Calculated properties

trigonal SnSiGe2 [P3m1, no. 156], ε_biax = +3% in the (0001) plane
functional: rVV10
volume: 28.0 Å³/atom

PbBiGaTe4 [I-4m2]
functional: GGA-PBEsol
volume: 33.3 Å³/atom

tetragonal NaBaZrBiO6 [P4/nmm, no. 129]
functional: r2SCAN meta-GGA
volume: 14.5 Å³/atom

tetragonal PbCaTi2O6 [P4/mmm, no. 123]
functional: r2SCAN meta-GGA
volume: 11.9 Å³/atom